Simulation summary

According to rev-vdW-DF2, the InP(110)-supported Cu_2 cluster (bare support) (lowest-energy structure found, unreacted with the surface) (remark: the same calculation in r2SCAN+rVV10 missed its lab check; an atom lies within the surface; includes the cost of raising sunken adatoms to the surface; rests on an intact structure that is metastable against reacting with the surface) has a binding energy per atom against isolated adatoms (positive if bound) of 0.52 eV and an energy to detach one atom as an isolated adatom of 1.04 eV. At the rev-vdW-DF2 level, a 3-atom tin cluster supported on hydroxylated α-Al2O3(0001) bearing 15.3 bridging OH per square nanometre (lowest-energy structure found, unreacted with the surface) (remark: the same calculation in r2SCAN+rVV10 missed its lab check) shows a binding energy per atom against isolated adatoms (positive if bound) of 0.95 eV and an energy to detach one atom as an isolated adatom of 1.19 eV.